DFT results

With r2SCAN+U, we obtain for CrAcGeO6 in P-31c, trigonal a minimum chromium–oxygen bond distance d_min of 1.86 Å, a minimum germanium–oxygen bond distance d_min of 1.88 Å and a minimum actinium–oxygen bond distance d_min of 2.54 Å.
Calculations on Ho5Ga3 in P63/mcm with r2SCAN yield a minimum holmium–gallium bond distance d_min of 2.95 Å.
With r2SCAN+U, we obtain for FeCaF5 in P21/c, monoclinic a minimum iron–fluorine bond distance d_min of 1.87 Å and a minimum calcium–fluorine bond distance d_min of 2.22 Å.
With r2SCAN+rVV10, we obtain for IrKP in P4/nmm, tetragonal a minimum iridium–phosphorus bond distance d_min of 2.35 Å and a minimum potassium–phosphorus bond distance d_min of 3.30 Å.
Calculations on CuPdP2O7 in C2 with r2SCAN yield a minimum phosphorus–oxygen bond distance d_min of 1.50 Å, a minimum copper–oxygen bond distance d_min of 1.89 Å and a minimum palladium–oxygen bond distance d_min of 2.02 Å.
Calculations on C16H16N2OS in P-1, triclinic with r2SCAN+rVV10 yield a minimum hydrogen–nitrogen bond distance d_min of 1.02 Å, a minimum carbon–hydrogen bond distance d_min of 1.08 Å, a minimum carbon–oxygen bond distance d_min of 1.23 Å, a minimum carbon–nitrogen bond distance d_min of 1.33 Å, a closest C–C contact distance of 1.39 Å and a minimum carbon–sulfur bond distance d_min of 1.68 Å.
With r2SCAN, we obtain for Ir3Ni in P-6m2, hexagonal a minimum nickel–iridium bond distance d_min of 2.57 Å and a closest Ir–Ir contact distance of 2.71 Å.
With r2SCAN+rVV10, we obtain for LaAsSe in I4/mmm a closest As–As contact distance of 2.87 Å and a minimum lanthanum–selenium bond distance d_min of 3.00 Å.
Calculations on PbRb6Cl8 in R-3, rhombohedral with r2SCAN+rVV10 yield a minimum lead–chlorine bond distance d_min of 2.89 Å and a minimum rubidium–chlorine bond distance d_min of 3.26 Å.
Calculations on Rh5ZrY4 in P4/mmm, tetragonal with r2SCAN yield a minimum zirconium–rhodium bond distance d_min of 2.82 Å and a minimum yttrium–rhodium bond distance d_min of 2.93 Å.
Calculations on BaRbPSe4 in P21/m, monoclinic with r2SCAN+rVV10 yield a minimum phosphorus–selenium bond distance d_min of 2.19 Å, a minimum barium–selenium bond distance d_min of 3.24 Å and a minimum rubidium–selenium bond distance d_min of 3.52 Å.
With r2SCAN, we obtain for GaNi3B in P63/mmc, hexagonal a closest B–B contact distance of 1.99 Å, a minimum nickel–boron bond distance d_min of 1.99 Å and a minimum nickel–gallium bond distance d_min of 2.46 Å.